{"formula": "reaction Zn(C2H5)2* → Zn(C2H5)* + C2H5* on Ir(111) precovered with 1.9 hfac per nm²", "case": "1.61 nm² cell, hfac: hexafluoroacetylacetonate", "xc": "harmonic transition-state theory on optB88-vdW//rev-vdW-DF2", "remark": "the same calculation in rev-vdW-DF2 missed its lab check on clean surfaces' barriers; may be too fast, as any rise to the separated fragments isn't counted; further bonds break past the saddle", "log10 of the rate constant of the forward reaction in s⁻¹ at 200 °C": 12.3, "log10 of the rate constant of the forward reaction in s⁻¹ at 300 °C": 12.3, "log10 of the rate constant of the forward reaction in s⁻¹ at 400 °C": 12.3, "log10 of the reactive sticking coefficient at 300 °C, neglecting site blocking by the layer": 0.0}
{"formula": "reaction MoO2(acac)2* + O* → MoO2(acac)* + CH3C(O)2CHC(CH3)O* on Mo(110) precovered with 4.6 O per nm²", "case": "1.75 nm² cell, acac: acetylacetonate", "xc": "harmonic transition-state theory on r2SCAN+rVV10//rev-vdW-DF2", "remark": "the same calculation in rev-vdW-DF2 missed its lab check on clean surfaces' barriers; the barrier may be too high, as the path starts above the reactants' lowest state; the path may rise further; only an estimate, as no saddle converged; may be too fast, as any rise to the separated fragments isn't counted", "log10(kf/s⁻¹) at 200 °C, per site at unit coverages": -18.5, "log10(kf/s⁻¹) at 300 °C, per site at unit coverages": -12.9, "log10(kf/s⁻¹) at 400 °C, per site at unit coverages": -9.0}
{"formula": "surface step Si2H6* + Cl* → SiH3SiH2* + HCl* on an Ru(0001) slab carrying 5.9 preadsorbed Cl atoms per nm²", "case": "periodic surface cell of 1.02 square nanometres", "xc": "harmonic transition-state theory on rev-vdW-DF2", "remark": "this method missed its lab check on clean surfaces' barriers; an adsorbate has partly split; it may split as it lands; the barrier may be too high, as the path starts above the reactants' lowest state; a lower path, on which other bonds change too, may exist; the barrier may be too low, as DFT didn't follow the whole path", "log10(kf/s⁻¹) at 200 °C, per site at unit coverages": -6.6, "log10(kf/s⁻¹) at 300 °C, per site at unit coverages": -3.1, "log10(kf/s⁻¹) at 400 °C, per site at unit coverages": -0.7}
{"formula": "c-[C(CHCH)CHCHCHCH]* → CHCHCHCHCCHCH* on Rh(100)", "xc": "harmonic transition-state theory on RPBE//rev-vdW-DF2", "log10 of the rate constant of the forward reaction in s⁻¹ at 200 °C": 2.1, "log10 of the rate constant of the forward reaction in s⁻¹ at 300 °C": 4.1, "log10 of the rate constant of the forward reaction in s⁻¹ at 400 °C": 5.4, "decadic logarithm of the backward rate coefficient in s⁻¹ at 300 °C": 7.4}